Crystal & Space group & Functional & Remark & Highest-frequency Γ mode without LO–TO splitting [1/cm] \\
\hline
copper niobium oxide (CuNbO$_{3}$) & C2/m & HSE & without LO-TO splitting & 926 \\
chalcopyrite CuBSe2 & I-42d & r²SCAN & without LO-TO splitting & 579 \\
Cu2ZnSiTeS3 & P1 & r²SCAN & without LO-TO splitting & 474 \\
Al$_{5}$As$_{3}$S$_{3}$ & Pmm2 & HSEsol & without LO-TO splitting & 525 \\